Calculated properties

Q: What does rev-vdW-DF2//r2SCAN+rVV10 give for the reaction Ga* + F* + HCOOH(g) → Ga(HCOO)* + HF(g) at a top Ga atom (originally bonded to 3 N and 3 F) on GaN(0001), with three F for every four top Ga atoms (1.40 nm² cell) (remark: not checked against measurements; the polar slab has an unscreened field)?
A: The reaction energy of the ligand's uptake is -1.18 eV.

Task: estimate the LAK on r2SCAN geometries result for an O atom (bonded to 3 In; 3.23 Å from the defect) at an O vacancy (charge 0; the missing O was bonded to 4 In; nearest metals In at 1.6 Å, In at 1.9 Å, In at 2.0 Å, In at 2.7 Å and In at 3.6 Å) in a-In–Ga–Zn–O with cation ratio In:Ga:Zn = 4:1:1 (remark: such values missed their lab check; a learned potential made the glass).
Answer: quadrupole coupling C_Q of ¹⁷O 4.92 MHz